r2SCAN with a full core hole predicts that an O atom (neighbours Ga at 1.82 Å (which has 4 O), Zn at 1.88 Å (4 O), Zn at 1.96 Å (4 O)) in non-crystalline In–Ga–Zn oxide with [In]:[Ga]:[Zn] = 1:1:4 (pristine, quenched model 6, 1 eV broadening, energies calibrated against the measured ZnO peak) (remark: such values missed their lab check; a learned potential made the glass) has an O K-edge absorption threshold (taken at a cross-section of 0.25 Mb) of 532.05 eV, a normalized first moment of the O K-edge XAS spectrum over 528–548 eV of 538.73 eV, a photon energy of the 1st of 2 absorption maxima at the oxygen K edge of 534.4 eV and an O K-edge absorption peak energy (2nd of 2 peaks) of 537.4 eV.
r2SCAN with half a core hole predicts that an O atom (neighbours Ga at 1.86 Å (which has 4 O), Zn at 1.97 Å (4 O), Zn at 2.01 Å (4 O), Zn at 2.34 Å (4 O); 1.54 Å from the defect) at an O vacancy (charge +2; the missing O was bonded to 2 Ga and 2 Zn; nearest metals Zn at 1.6 Å, Zn at 2.1 Å, Ga at 2.4 Å, Ga at 2.9 Å and Zn at 3.1 Å) in non-crystalline Ga-Zn oxide of metal composition Ga:Zn = 1:2 (broadened by 1 eV, energy scale aligned to the experimental peak of ZnO) (remark: such values missed their lab check; a learned potential made the glass; includes a lasting rearrangement of the glass) has an O K-edge absorption threshold (taken at a cross-section of 0.25 Mb) of 532.31 eV, a normalized first moment of the O K-edge XAS spectrum over 528–548 eV of 538.75 eV, a photon energy of the 1st of 3 absorption maxima at the oxygen K edge of 534.5 eV, an O K-edge absorption peak energy (2nd of 3 peaks) of 537.5 eV and an O K-edge photoabsorption peak location (no. 3 of 3) of 541.9 eV.
r2SCAN with half a core hole gives an O atom (neighbours Ga at 1.86 Å (which has 4 O), Ga at 1.87 Å (4 O), Zn at 1.97 Å (4 O); 2.23 Å from the defect) at an O vacancy (charge +2; the missing O was bonded to 2 Ga and 1 Zn; nearest metals Ga at 2.0 Å, Zn at 2.4 Å, Ga at 2.9 Å, Ga at 3.0 Å and Ga at 3.1 Å) in non-crystalline Ga-Zn oxide of metal composition Ga:Zn = 5:1 (broadened by 1 eV, energy scale aligned to the experimental peak of ZnO) (remark: such values missed their lab check; a learned potential made the glass; includes a lasting rearrangement of the glass) an O K-edge absorption threshold (taken at a cross-section of 0.25 Mb) of 532.98 eV, a normalized first moment of the O K-edge XAS spectrum over 528–548 eV of 539.00 eV and an energy of the sole O K-edge XANES peak of 536.3 eV.
LAK with a full core hole on r2SCAN geometries predicts that an O atom (neighbours Zn at 1.98 Å (which has 4 O), Zn at 2.05 Å (4 O), Zn at 2.09 Å (5 O), In at 2.33 Å (5 O)) in non-crystalline In-Zn oxide of metal composition In:Zn = 1:2 (pristine, quenched model 5, 1 eV broadening, energies calibrated against the measured ZnO peak) (remark: such values missed their lab check; a learned potential made the glass) has an O K-edge absorption threshold (taken at a cross-section of 0.25 Mb) of 531.39 eV, a normalized first moment of the O K-edge XAS spectrum over 528–548 eV of 538.17 eV, a photon energy of the 1st of 2 absorption maxima at the oxygen K edge of 532.9 eV and an O K-edge absorption peak energy (2nd of 2 peaks) of 538.0 eV.
LAK with a full core hole on r2SCAN geometries gives an O atom (neighbours Zn at 1.84 Å (which has 3 O), Ga at 1.86 Å (4 O), Zn at 2.00 Å (4 O)) in amorphous InGaZnO4 of low density (4.75 g/cm³) (defect-free, quenched sample 8, 1 eV broadening, energy scale calibrated to ZnO's measured peak) (remark: such values missed their lab check; a learned potential made the glass) an O K-edge absorption threshold (taken at a cross-section of 0.25 Mb) of 531.80 eV, a normalized first moment of the O K-edge XAS spectrum over 528–548 eV of 538.38 eV, a photon energy of the 1st of 4 absorption maxima at the oxygen K edge of 534.5 eV, an O K-edge absorption peak energy (2nd of 4 peaks) of 538.8 eV, an O K-edge photoabsorption peak location (no. 3 of 4) of 542.4 eV and an energy position of peak 4 of 4 in the O K-edge X-ray absorption near-edge structure of 546.8 eV.
LAK with a full core hole on r2SCAN geometries gives an O atom (neighbours Ga at 1.88 Å (which has 4 O), Zn at 1.94 Å (4 O), In at 2.33 Å (5 O); 1.53 Å from the defect) at an O vacancy (charge +2; the missing O was bonded to 2 In, 1 Ga and 1 Zn; nearest metals Ga at 1.7 Å, Zn at 2.1 Å, In at 2.4 Å, In at 2.5 Å and In at 3.5 Å) in non-crystalline In–Ga–Zn oxide with [In]:[Ga]:[Zn] = 2:3:1 (broadened by 1 eV, energy scale aligned to the experimental peak of ZnO) (remark: such values missed their lab check; a learned potential made the glass; includes a lasting rearrangement of the glass) an O K-edge absorption threshold (taken at a cross-section of 0.25 Mb) of 531.62 eV, a normalized first moment of the O K-edge XAS spectrum over 528–548 eV of 537.84 eV and an energy of the sole O K-edge XANES peak of 534.3 eV.
r2SCAN with a full core hole gives an O atom (of a hydroxyl; neighbours Ga at 1.89 Å (which has 4 O), Zn at 2.10 Å (5 O), Zn at 2.21 Å (4 O); H at 0.977 Å; 0.98 Å from the defect) at interstitial H (charge +1; as a hydroxyl; nearest metals Zn at 2.3 Å, Ga at 2.5 Å, Ga at 2.6 Å, Zn at 2.7 Å and Ga at 3.1 Å) in non-crystalline In–Ga–Zn oxide with [In]:[Ga]:[Zn] = 1:3:6 (broadened by 1 eV, energy scale aligned to the experimental peak of ZnO) (remark: such values missed their lab check; a learned potential made the glass) an O K-edge absorption threshold (taken at a cross-section of 0.25 Mb) of 534.21 eV, a normalized first moment of the O K-edge XAS spectrum over 528–548 eV of 539.45 eV and an energy of the sole O K-edge XANES peak of 537.3 eV.
r2SCAN with a full core hole predicts that an O atom (neighbours Ga at 1.86 Å (which has 4 O), Zn at 1.97 Å (4 O), In at 2.15 Å (5 O), Zn at 2.31 Å (5 O)) in non-crystalline In–Ga–Zn oxide with [In]:[Ga]:[Zn] = 1:1:2 (pristine, quenched model 5, 1 eV broadening, energies calibrated against the measured ZnO peak) (remark: such values missed their lab check; a learned potential made the glass) has an O K-edge absorption threshold (taken at a cross-section of 0.25 Mb) of 532.23 eV, a normalized first moment of the O K-edge XAS spectrum over 528–548 eV of 538.57 eV, a photon energy of the 1st of 2 absorption maxima at the oxygen K edge of 534.3 eV and an O K-edge absorption peak energy (2nd of 2 peaks) of 537.2 eV.
LAK with a full core hole on r2SCAN geometries gives an O atom (of a hydroxyl; neighbours In at 2.19 Å (which has 6 O), In at 2.24 Å (6 O), In at 2.48 Å (6 O); H at 0.979 Å; 0.98 Å from the defect) at interstitial H (charge +1; as a hydroxyl; nearest metals In at 2.5 Å, In at 2.7 Å, In at 2.9 Å, In at 3.0 Å and In at 3.1 Å) in amorphous In-Ga oxide (In:Ga = 3:1) (1 eV broadening, energy scale calibrated to ZnO's measured peak) (remark: such values missed their lab check; a learned potential made the glass) an O K-edge absorption threshold (taken at a cross-section of 0.25 Mb) of 533.19 eV, a normalized first moment of the O K-edge XAS spectrum over 528–548 eV of 539.12 eV, a photon energy of the 1st of 3 absorption maxima at the oxygen K edge of 536.1 eV, an O K-edge absorption peak energy (2nd of 3 peaks) of 538.7 eV and an O K-edge photoabsorption peak location (no. 3 of 3) of 540.4 eV.
LAK with a full core hole on r2SCAN geometries gives an O atom (of a hydroxyl; neighbours Zn at 2.04 Å (which has 4 O), Zn at 2.05 Å (4 O), In at 2.14 Å (5 O); H at 0.979 Å; 0.98 Å from the defect) at interstitial H (charge +1; as a hydroxyl; nearest metals In at 2.5 Å, Zn at 2.5 Å, Zn at 2.6 Å, Zn at 2.8 Å and Zn at 2.8 Å) in amorphous In-Zn oxide (In:Zn = 1:5) (1 eV broadening, energy scale calibrated to ZnO's measured peak) (remark: such values missed their lab check; a learned potential made the glass; includes a lasting rearrangement of the glass) an O K-edge absorption threshold (taken at a cross-section of 0.25 Mb) of 533.68 eV, a normalized first moment of the O K-edge XAS spectrum over 528–548 eV of 539.59 eV, a photon energy of the 1st of 2 absorption maxima at the oxygen K edge of 536.0 eV and an O K-edge absorption peak energy (2nd of 2 peaks) of 538.6 eV.
r2SCAN with half a core hole predicts that an O atom (of a hydroxyl; neighbours Ga at 1.88 Å (which has 4 O), In at 2.12 Å (6 O); H at 0.994 Å; 0.99 Å from the defect) at interstitial H (charge +1; as a hydroxyl; nearest metals Ga at 2.5 Å, In at 2.7 Å, In at 2.7 Å, Ga at 2.8 Å and In at 3.1 Å) in amorphous In-Ga oxide (In:Ga = 1:1) (1 eV broadening, energy scale calibrated to ZnO's measured peak) (remark: such values missed their lab check; a learned potential made the glass) has an O K-edge absorption threshold (taken at a cross-section of 0.25 Mb) of 533.14 eV, a normalized first moment of the O K-edge XAS spectrum over 528–548 eV of 540.64 eV, a photon energy of the 1st of 3 absorption maxima at the oxygen K edge of 535.9 eV, an O K-edge absorption peak energy (2nd of 3 peaks) of 541.5 eV and an O K-edge photoabsorption peak location (no. 3 of 3) of 545.7 eV.
r2SCAN with a full core hole gives an O atom (neighbours Zn at 1.96 Å (which has 4 O), Zn at 1.99 Å (3 O), Zn at 2.06 Å (4 O), Zn at 2.10 Å (5 O); 2.49 Å from the defect) at an O vacancy (charge 0; the missing O was bonded to 1 Ga and 2 Zn; nearest metals Zn at 1.6 Å, Zn at 1.6 Å, Ga at 1.6 Å, Zn at 3.2 Å and Zn at 3.4 Å) in amorphous Ga-Zn oxide (Ga:Zn = 1:5) (1 eV broadening, energy scale calibrated to ZnO's measured peak) (remark: such values missed their lab check; a learned potential made the glass) an O K-edge absorption threshold (taken at a cross-section of 0.25 Mb) of 531.16 eV, a normalized first moment of the O K-edge XAS spectrum over 528–548 eV of 538.66 eV, a photon energy of the 1st of 3 absorption maxima at the oxygen K edge of 534.4 eV, an O K-edge absorption peak energy (2nd of 3 peaks) of 540.5 eV and an O K-edge photoabsorption peak location (no. 3 of 3) of 543.1 eV.
r2SCAN with half a core hole gives the O atom (of those within 4 Å) whose 1s level changes most at an O vacancy (charge +2) in non-crystalline In–Ga–Zn oxide with [In]:[Ga]:[Zn] = 1:2:1 (remark: such values missed their lab check; a learned potential made the glass; some sites aren't minima in HSE06; some sites include a lasting rearrangement of the glass) a mean O K-edge absorption onset over the 3 sites bonded to 3 Ga (cross-section threshold 0.25 Mb, 1 eV broadening, calibrated to the measured ZnO peak) of 532.48 eV, a site-averaged oxygen K-edge X-ray absorption onset for the 3 atoms bound to 2 indium and 1 gallium (taken at 0.25 Mb after 1 eV broadening and calibration to the experimental peak of ZnO) of 531.58 eV, a site-averaged oxygen K-edge X-ray absorption onset for the 3 atoms bound to 1 indium and 2 gallium (taken at 0.25 Mb after 1 eV broadening and calibration to the experimental peak of ZnO) of 532.13 eV, an onset energy E_onset of the O K absorption edge at 0.25 Mb (average of the 4 sites with a first coordination shell of 1 In, 2 Ga and 1 Zn, 1 eV broadening, calibrated against the measured ZnO peak) of 532.11 eV, a normalized first moment of the O K-edge absorption spectrum over 528–548 eV (1 eV broadening, calibrated to the measured ZnO peak, 34-site average) of 538.82 eV and a spectral centre of mass of the O K-edge absorption (528 to 548 eV, 1 eV smearing, calibrated using the measured peak of ZnO, minimum among 34 sites) of 538.24 eV.
r2SCAN with a full core hole predicts that an O atom (neighbours Ga at 1.88 Å (which has 4 O), In at 2.13 Å (5 O), In at 2.23 Å (5 O), In at 2.53 Å (6 O); 1.82 Å from the defect) at an O vacancy (charge +2; the missing O was bonded to 1 In and 2 Ga; nearest metals Ga at 2.1 Å, Ga at 2.2 Å, In at 2.3 Å, Ga at 3.2 Å and In at 3.5 Å) in non-crystalline In-Ga oxide of metal composition In:Ga = 2:1 (broadened by 1 eV, energy scale aligned to the experimental peak of ZnO) (remark: such values missed their lab check; a learned potential made the glass) has an O K-edge absorption threshold (taken at a cross-section of 0.25 Mb) of 532.02 eV, a normalized first moment of the O K-edge XAS spectrum over 528–548 eV of 538.29 eV, a photon energy of the 1st of 2 absorption maxima at the oxygen K edge of 533.8 eV and an O K-edge absorption peak energy (2nd of 2 peaks) of 537.8 eV.
r2SCAN with half a core hole gives an O atom (neighbours In at 2.11 Å (which has 5 O), In at 2.20 Å (6 O), In at 2.24 Å (6 O), In at 2.27 Å (6 O)) in non-crystalline In–Ga–Zn oxide with [In]:[Ga]:[Zn] = 10:1:1 (pristine, quenched model 5, 1 eV broadening, energies calibrated against the measured ZnO peak) (remark: such values missed their lab check; a learned potential made the glass) an O K-edge absorption threshold (taken at a cross-section of 0.25 Mb) of 531.58 eV, a normalized first moment of the O K-edge XAS spectrum over 528–548 eV of 538.42 eV, a photon energy of the 1st of 2 absorption maxima at the oxygen K edge of 533.3 eV and an O K-edge absorption peak energy (2nd of 2 peaks) of 537.6 eV.
LAK with a full core hole on r2SCAN geometries gives an O atom (of a hydroxyl; neighbours Ga at 1.92 Å (which has 4 O), Zn at 2.01 Å (4 O), Zn at 2.18 Å (4 O); H at 0.985 Å; 0.98 Å from the defect) at interstitial H (charge +1; as a hydroxyl; nearest metals Ga at 2.4 Å, Zn at 2.5 Å, Ga at 2.7 Å, Ga at 2.8 Å and Zn at 2.8 Å) in non-crystalline Ga-Zn oxide of metal composition Ga:Zn = 2:1 (broadened by 1 eV, energy scale aligned to the experimental peak of ZnO) (remark: such values missed their lab check; a learned potential made the glass) an O K-edge absorption threshold (taken at a cross-section of 0.25 Mb) of 534.44 eV, a normalized first moment of the O K-edge XAS spectrum over 528–548 eV of 539.74 eV, a photon energy of the 1st of 2 absorption maxima at the oxygen K edge of 537.8 eV and an O K-edge absorption peak energy (2nd of 2 peaks) of 541.1 eV.
r2SCAN with half a core hole predicts that an O atom (neighbours Ga at 1.89 Å (which has 5 O), Ga at 1.94 Å (6 O), In at 2.10 Å (6 O)) in non-crystalline In–Ga–Zn oxide with [In]:[Ga]:[Zn] = 1:4:1 (pristine, quenched model 4, 1 eV broadening, energies calibrated against the measured ZnO peak) (remark: such values missed their lab check; a learned potential made the glass) has an O K-edge absorption threshold (taken at a cross-section of 0.25 Mb) of 532.16 eV, a normalized first moment of the O K-edge XAS spectrum over 528–548 eV of 539.15 eV, a photon energy of the 1st of 3 absorption maxima at the oxygen K edge of 534.7 eV, an O K-edge absorption peak energy (2nd of 3 peaks) of 539.6 eV and an O K-edge photoabsorption peak location (no. 3 of 3) of 541.6 eV.
r2SCAN with a full core hole predicts that an O atom (neighbours In at 2.06 Å (which has 5 O), In at 2.12 Å (6 O), In at 2.35 Å (6 O)) in a-In2O3 (pristine, quenched model 5, 1 eV broadening, energies calibrated against the measured ZnO peak) (remark: such values missed their lab check; a learned potential made the glass) has an O K-edge absorption threshold (taken at a cross-section of 0.25 Mb) of 530.57 eV, a normalized first moment of the O K-edge XAS spectrum over 528–548 eV of 538.37 eV, a photon energy of the 1st of 3 absorption maxima at the oxygen K edge of 532.2 eV, an O K-edge absorption peak energy (2nd of 3 peaks) of 535.8 eV and an O K-edge photoabsorption peak location (no. 3 of 3) of 539.0 eV.
r2SCAN with a full core hole predicts that the mean spectrum of 8 random O atoms in a-Ga2O3 (pristine, quenched model 6, 1 eV broadening, energies calibrated against the measured ZnO peak) (remark: such values missed their lab check; a learned potential made the glass) has an O K-edge absorption threshold (taken at a cross-section of 0.25 Mb) of 532.79 eV, a normalized first moment of the O K-edge XAS spectrum over 528–548 eV of 538.81 eV, a photon energy of the 1st of 2 absorption maxima at the oxygen K edge of 534.8 eV and an O K-edge absorption peak energy (2nd of 2 peaks) of 537.3 eV.
LAK with a full core hole on r2SCAN geometries gives an O atom (neighbours Ga at 1.86 Å (which has 4 O), Ga at 1.89 Å (4 O), Ga at 1.89 Å (4 O)) in non-crystalline Ga-Zn oxide of metal composition Ga:Zn = 1:1 (pristine, quenched model 6, 1 eV broadening, energies calibrated against the measured ZnO peak) (remark: such values missed their lab check; a learned potential made the glass) an O K-edge absorption threshold (taken at a cross-section of 0.25 Mb) of 533.08 eV, a normalized first moment of the O K-edge XAS spectrum over 528–548 eV of 538.79 eV, a photon energy of the 1st of 2 absorption maxima at the oxygen K edge of 535.5 eV and an O K-edge absorption peak energy (2nd of 2 peaks) of 538.0 eV.
LAK with a full core hole on r2SCAN geometries gives an O atom (neighbours Zn at 1.96 Å (which has 5 O), In at 2.07 Å (5 O), In at 2.25 Å (6 O), In at 2.30 Å (6 O)) in non-crystalline In-Zn oxide of metal composition In:Zn = 2:1 (pristine, quenched model 5, 1 eV broadening, energies calibrated against the measured ZnO peak) (remark: such values missed their lab check; a learned potential made the glass) an O K-edge absorption threshold (taken at a cross-section of 0.25 Mb) of 531.68 eV, a normalized first moment of the O K-edge XAS spectrum over 528–548 eV of 538.40 eV, a photon energy of the 1st of 4 absorption maxima at the oxygen K edge of 534.5 eV, an O K-edge absorption peak energy (2nd of 4 peaks) of 538.8 eV, an O K-edge photoabsorption peak location (no. 3 of 4) of 543.2 eV and an energy position of peak 4 of 4 in the O K-edge X-ray absorption near-edge structure of 545.7 eV.
r2SCAN with a full core hole predicts that an O atom (of a hydroxyl; neighbours Zn at 1.99 Å (which has 4 O), Zn at 1.99 Å (4 O), Zn at 1.99 Å (4 O); H at 1.033 Å; 1.03 Å from the defect) at interstitial H (charge +1; as a hydroxyl; nearest metals Zn at 2.4 Å, Zn at 2.4 Å, Zn at 2.5 Å, Zn at 2.5 Å and In at 3.0 Å) in non-crystalline In-Zn oxide of metal composition In:Zn = 1:3 (broadened by 1 eV, energy scale aligned to the experimental peak of ZnO) (remark: such values missed their lab check; a learned potential made the glass; includes a lasting rearrangement of the glass) has an O K-edge absorption threshold (taken at a cross-section of 0.25 Mb) of 533.62 eV, a normalized first moment of the O K-edge XAS spectrum over 528–548 eV of 539.84 eV, a photon energy of the 1st of 2 absorption maxima at the oxygen K edge of 535.5 eV and an O K-edge absorption peak energy (2nd of 2 peaks) of 540.4 eV.
r2SCAN with half a core hole gives an O atom (neighbours Ga at 1.84 Å (which has 4 O), Zn at 2.01 Å (4 O), In at 2.05 Å (5 O)) in non-crystalline In–Ga–Zn oxide with [In]:[Ga]:[Zn] = 1:3:2 (pristine, quenched model 5, 1 eV broadening, energies calibrated against the measured ZnO peak) (remark: such values missed their lab check; a learned potential made the glass) an O K-edge absorption threshold (taken at a cross-section of 0.25 Mb) of 531.81 eV, a normalized first moment of the O K-edge XAS spectrum over 528–548 eV of 538.88 eV and an energy of the sole O K-edge XANES peak of 537.7 eV.
r2SCAN with a full core hole predicts that an O atom (neighbours Ga at 1.83 Å (which has 4 O), Ga at 1.88 Å (4 O), Ga at 1.92 Å (4 O); 2.42 Å from the defect) at an O vacancy (charge +2; the missing O was bonded to 3 Ga; nearest metals Ga at 2.2 Å, Ga at 2.6 Å, Ga at 2.9 Å, Ga at 3.1 Å and Ga at 3.1 Å) in non-crystalline In-Ga oxide of metal composition In:Ga = 1:5 (broadened by 1 eV, energy scale aligned to the experimental peak of ZnO) (remark: such values missed their lab check; a learned potential made the glass) has an O K-edge absorption threshold (taken at a cross-section of 0.25 Mb) of 533.01 eV, a normalized first moment of the O K-edge XAS spectrum over 528–548 eV of 538.73 eV, a photon energy of the 1st of 2 absorption maxima at the oxygen K edge of 536.4 eV and an O K-edge absorption peak energy (2nd of 2 peaks) of 543.4 eV.